First-principles data

crystal  space group  case  theory  remark  result
3-atom Rh cluster on the bare RuO2(110) surface  -  no chemical reaction with the support  RPBE  the same calculation in r2SCAN+rVV10 missed its lab check; the slab's magnetism may be an artefact; its magnetic state differs between methods  energy of the heaped or upright form less the flat-lying form 0.72 eV
Si2Cl6 on Si-terminated NbSi2(10-12)  -  -  rev-vdW-DF2  -  Cl-Si bond length within the adsorbate 2.05 Å; Si-Si bond length within the adsorbate 2.37 Å
gaseous chlorodimethylgallium (GaMe2Cl)  -  Ga atom (bonded to 2 C and Cl), molecule in isolation  r2SCAN ΔSCF on r2SCAN+rVV10 geometries  its lab check passed, but lacked some of these elements  core-level Ga 2p3/2 binding-energy shift (relative to Ga bonded to 3 C in gaseous GaMe3) 1.05 eV; initial-state part of the Ga 2p3/2 shift (relative to Ga bonded to 3 C in gaseous GaMe3) 0.98 eV; final-state (screening) part of the Ga 2p3/2 shift (relative to Ga bonded to 3 C in gaseous GaMe3) 0.07 eV
Ta(NH)Br3* + H* → Ta(NH)Br2* + HBr* on the N-terminated ε-TaN(10-11) surface  -  -  r2SCAN+rVV10//rev-vdW-DF2  this method puts whole depositions too far uphill  reaction energy (each species adsorbed separately) 1.70 eV
the gas-phase addition MoOF4 + N2H4 → Mo(NH2NH)(OH)F4  -  -  ωB97X-D3(BJ)  -  activation entropy at 298 K and 1 bar (from separated reactants, singlet path) -182.8 J/(mol K); zero-point contribution to the activation enthalpy (from separated reactants, singlet path) -2.2 kJ/mol
a free-standing (100) film of 6 cation layers cut from polar orthorhombic (Pca21) ZrO2  -  polar axis c, 1×2 cell, bare, doped with 1 Sr for Zr and 1 O vacancy per 51 Å² cell, dopants in the second cation layer  one-shot HSE06 on r2SCAN+rVV10 orbitals and geometries  the same calculation in r2SCAN+rVV10 missed its lab check; includes a move of the O vacancy to the surface; the doped film is only metastable with the dopants in the middle  segregation energy from the film's middle (negative if favorable) -0.635 eV per Sr
TiSi2  Fddd  Cl on Si's site, with a the shortest axis and c the longest  LAK + defect scattering theory  not checked against measurements  residual resistivity in the dilute limit (averaged over directions) 10.7 μΩ cm per at.%
a-InGaZnO4 at a low density of 5.53 g/cm³  -  O atom (bonded to 2 In and 2 Zn; 2.81 Å from the defect) at an O vacancy (charge 0; the missing O was bonded to 2 In, 1 Ga and 1 Zn; nearest metals Ga at 1.4 Å, Zn at 1.6 Å, In at 2.5 Å, In at 2.9 Å and Ga at 3.1 Å)  HSE06 on r2SCAN geometries  such values missed their lab check; a learned potential made the glass  quadrupole coupling C_Q of ¹⁷O -2.34 MHz
reaction BH3* + F* → BH2* + HF* on the W(110) surface  -  -  optB88-vdW//rev-vdW-DF2  not checked against measurements  reaction energy (each species adsorbed separately) 1.46 eV
Ru  P6_3/mmc  randomly placed interstitial B atoms, defect-to-lattice-site ratio 3.1:100, frozen ions, orientationally averaged  r2SCAN + Kubo-Greenwood on PBEsol geometries  not checked against measurements  residual resistivity 8.1 μΩ cm; residual resistivity per defect concentration 2.6 μΩ cm per % of sites
CoCl2(10-14) with one added CoCl2 unit  -  reaction Co(Me2amd)* + Cl* + H(Me2amd)(g) → Co(Me2amd)2* + HCl(g) (Me2amd = N,N'-dimethylacetamidinate) at the added Co atom (originally bonded to 4 Cl), 1.49 nm² cell  r2SCAN+rVV10  not checked against measurements; another spin state is close in energy  reaction energy of the ligand's uptake -0.13 eV
intermediate IM1 of aqueous-phase Si–N cleavage by NH3 in the Si3N4 model cluster Si(NH2)3-N(SiH3)2  -  3 further explicit waters, etchant at 1 mol/L, associative path; at this point: adduct  ωB97M-V/SMD//B3LYP-D4  -  Si-N Wiberg bond order (bond to the leaving group) 0.60; intrinsic atomic orbital charge on the central Si 1.72 e; intrinsic atomic orbital charge on the leaving N -1.32 e; Si-O Wiberg bond order (new bond) 0.73